DFT results

Q: What does r²SCAN+rVV10//rev-vdW-DF2 give for the reaction SiHCl3* → SiHCl2* + Cl* on Si-terminated MnP-type RhSi(011) (axes b < a < c) precovered with 10.1 F per nm² (1.58 nm² cell) (remark: the same calculation in rev-vdW-DF2 missed its lab check on clean surfaces' barriers; the surface itself rearranges; the layer rearranges into a lower form than its reference; the layer has a lower arrangement that the search missed; counts from the reactant's rearranged layer; the top may be too high, as its layer is in a higher form than the reactant's; may include a further rebuilding of the surface)?
A: The activation barrier relative to the adsorbed reactant is 2.00 eV.

Task: estimate the RPBE//rev-vdW-DF2 result for the reaction Rh(CH2CHCHCH2)(Cp)* → Rh(CH2CHCHCH2)* + (Cp)* on Rh(100) (remark: an adsorbate's ring lies on the surface, and has nearly left its metal; it probably has a faster way to split).
Answer: activation barrier relative to the adsorbed reactant 0.46 eV

Q: What does rev-vdW-DF2 give for the bond-breaking step that turns adsorbed CH₃NHCH₂ into adsorbed CH₃NHCH plus hydrogen adatom on Co/Si-terminated CoSi₂(110) (remark: this method missed its lab check; the barrier may be too low, as DFT didn't follow the whole path)?
A: The activation barrier relative to the adsorbed reactant is 1.15 eV.

Q: What does optB88-vdW//rev-vdW-DF2 give for the reaction Sc(CH3NCH2)* → Sc* + CH3NCH2* on Sc/Si-terminated ScSi(010) (axes c < a < b) (remark: the same calculation in rev-vdW-DF2 missed its lab check)?
A: The activation barrier relative to the adsorbed reactant is 1.82 eV.

Q: What does RPBE//rev-vdW-DF2 give for PF₃* dissociation to PF₂* and F* on Mo/Si-terminated t-MoSi₂(110)?
A: The activation barrier relative to the adsorbed reactant is 0.87 eV and the E_TS − E(gas-phase reactant) is -0.29 eV.

Task: estimate the RPBE//rev-vdW-DF2 result for TiBr₄(ads) → TiBr₃(ads) + Br(ads) on TiSi₂(111) (C54 phase, Si termination, I precoverage 5.9 nm⁻²) (surface cell area 1.36 nm²) (remark: the layer has a lower arrangement that the search missed; the layer rearranges into a higher form than its reference, and a lower one may exist; only an estimate, as no saddle converged; the reactant is unbound in this method, so this means little).
Answer: activation barrier relative to the adsorbed reactant 0.53 eV

Q: What does optB88-vdW//rev-vdW-DF2 give for the elementary step N₂O* → NO* + N* on CH₂CHCHCH₂-covered Ru(0001) with 2.0 preadsorbed CH₂CHCHCH₂ per nm² (surface cell area 1.02 nm²) (remark: the same calculation in rev-vdW-DF2 missed its lab check on clean surfaces' barriers)?
A: The activation barrier relative to the adsorbed reactant is 0.11 eV, the reverse barrier referenced to the products adsorbed separately is 2.14 eV and the E_TS − E(gas-phase reactant) is -1.38 eV.

Task: estimate the optB88-vdW//rev-vdW-DF2 result for the reaction MoH2Cp2* → MoHCp2* + H* on Mo(110) precovered with 4.6 H per nm² (surface cell area 1.75 nm²) (remark: the same calculation in rev-vdW-DF2 missed its lab check on clean surfaces' barriers; an adsorbate's ring lies on the surface, and has nearly left its metal).
Answer: activation barrier relative to the adsorbed reactant 0.11 eV

Task: estimate the r²SCAN+rVV10//rev-vdW-DF2 result for the reaction Al(N(CH3)2)(Cp)* → Al(Cp)* + N(CH3)2* on Al-terminated D023-ZrAl3(110) (remark: the same calculation in rev-vdW-DF2 missed its lab check).
Answer: activation barrier relative to the adsorbed reactant 0.82 eV

Task: estimate the rev-vdW-DF2 result for the reaction AlH3(N(CH3)3)* → AlH2(N(CH3)3)* + H* on Al/Ni-terminated NiAl(110) precovered with 2.1 PF3 per nm² (surface cell area 0.94 nm²) (remark: this method missed its lab check on clean surfaces' barriers).
Answer: activation barrier relative to the adsorbed reactant 0.07 eV, E_TS − E(gas-phase reactant) -2.05 eV and difference in gas-referenced transition-state energy between the covered and clean surfaces (covered − clean) -0.20 eV

Task: estimate the rev-vdW-DF2 result for the reaction cyclo[CH2CH2CH2CH2CHCH]* → cyclo[CH2CH2CH2CHCHCH]* + H* on Si/Ti-terminated Ti5Si3(0001) (remark: this method missed its lab check; the program warned about an electronic state).
Answer: activation barrier relative to the adsorbed reactant 0.59 eV and E_TS − E(gas-phase reactant) -1.30 eV

Q: What does rev-vdW-DF2 give for the reaction Ru(acac)(CO)2* → Ru(acac)(CO)* + CO* on Al/Ru-terminated RuAl(110) (acac: acetylacetonate) (remark: this method missed its lab check)?
A: The activation barrier relative to the adsorbed reactant is 0.54 eV.